formula	case	method	remark	gallium-71 quadrupolar coupling C_Q [MHz]	ηQ
amorphous form of InGaZnO4	Ga atom (bonded to 5 O; 3.99 Å from the defect) at an O vacancy holding one H (charge -1; as H on metal; the missing O was bonded to 1 In, 1 Ga and 1 Zn; nearest metals In at 1.8 Å, Zn at 1.9 Å, Ga at 2.1 Å, In at 2.7 Å and In at 3.5 Å)	r²SCAN	such values missed their lab check; a learned potential made the glass; it may ionize in a larger cell; metals trap two of the electrons, and in HSE06 such forms are almost never as stable as charge +1	-25.7	0.63